P63/mmc Co(10-10) on Cmcm BaCu4S3(010) was studied in r²SCAN+rVV10 (remark: this method failed a lab check: work of separation), where its work of separation (WoS) equals 1.66 J/m².
F-43m CuI(111)A covered by P6_3/mmc Nb4AlC3(0001) was studied in r²SCAN+rVV10 with HSE06 band edges (remark: this method failed a lab check: a barrier's change between two metals on one substrate), where its Φ_Bn equals 1.02 eV and its Φ_Bp equals 1.54 eV.
the Si/Si0.4375Ge0.53125Sn0.03125 heterojunction on Si0.25Ge0.75(001) was studied in HSE06 + spin-orbit coupling, where its conduction band offset (Si0.4375Ge0.53125Sn0.03125 relative to Si) equals 0.546 eV, its valence band offset (Si relative to Si0.4375Ge0.53125Sn0.03125) equals -0.287 eV, its calculated band gap of Si equals 0.627 eV and its calculated band gap of Si0.4375Ge0.53125Sn0.03125 equals 0.886 eV.
the SnS/GeSe vdW heterojunction was studied in r²SCAN+rVV10, where its interface binding energy equals 22.2 meV/Å^2, its van der Waals gap equals 3.21 Å and its interface dipole (ID) equals -0.0406 eV.
Within r²SCAN+rVV10 with HSE06 band edges, an I4/mcm SrS2(112)/F-43m GaAs(100) heterostructure is found to have a valence band offset (SrS2 relative to GaAs) of -0.788 eV and a conduction band offset (SrS2 relative to GaAs) of 0.282 eV.
Within r²SCAN+rVV10, Ta(110) deposited on Sr-terminated SrZrO3(010) is found to have an interlayer distance at the interface of 2.44 Å.
P6_422 TaSi2(10-10) deposited on I-43m Li3NbO4(110) was studied in r²SCAN+rVV10, where its d_min (film–substrate) equals 2.01 Å and its dipole-induced potential shift at the interface equals 1.31 eV.
Within r²SCAN+rVV10, P6_3mc MoN(11-20) deposited on I4_1/amd ZrSiO4(110) is found to have a d_min (film–substrate) of 2.10 Å and a dipole-induced potential shift at the interface of -0.269 eV.
R-3m NaYS2(0001) on I41/amd LuVO4(100) was studied in r²SCAN+rVV10, where its work of separation (WoS) equals 0.333 J/m², its d_min (film–substrate) equals 2.34 Å and its dipole-induced potential shift at the interface equals -1.09 eV.
an I4_1/amd ZrSiO4(110)/Fddd Ag2SO4(111) heterostructure was studied in r²SCAN+rVV10 with HSE06 band edges, where its valence band offset (ZrSiO4 relative to Ag2SO4) equals -1.04 eV and its conduction band offset (ZrSiO4 relative to Ag2SO4) equals 2.29 eV.
Within r²SCAN+rVV10 with HSE06 band edges, Cmc2_1 Si2N2O(010) covered by Im-3m Na(110), coincidence cell 3 (remark: this method failed a lab check: a barrier's change between two metals on one substrate) is found to have a Φ_Bn of 2.95 eV and a Φ_Bp of 3.70 eV.
Within r²SCAN+rVV10, Fm-3m NiSi2(111) on R-3m B13C2(0001) is found to have a work of separation (WoS) of 2.83 J/m², a d_min (film–substrate) of 1.90 Å and a Φ(NiSi2) − Φ(B13C2) of -0.496 eV.
Within r²SCAN+rVV10 with HSE06 band edges, a Fm-3m HfO2(110)/Fd-3m ZnGa2O4(110) heterostructure is found to have a valence band offset (HfO2 relative to ZnGa2O4) of 0.632 eV and a conduction band offset (HfO2 relative to ZnGa2O4) of 1.64 eV.
Fm-3m Rh(111) deposited on Cmce LaOS(110) was studied in r²SCAN+rVV10 (remark: this method failed a lab check: work of separation), where its work of separation (WoS) equals 1.52 J/m².
Within r²SCAN+rVV10, the WSe2/MoO3 vdW heterojunction (remark: unreliable, as it has next to no gap) is found to have an interface binding energy of 13.4 meV/Å^2 and a van der Waals gap of 3.01 Å.
AgMg(110) deposited on TiN(110) was studied in r²SCAN+rVV10, where its interfacial cleavage energy equals 2.58 J/m², its work of adhesion (capped at twice the metal surface energy) equals 2.18 J/m², its contact angle (CA) equals 0 ° and its interlayer distance at the interface equals 1.94 Å.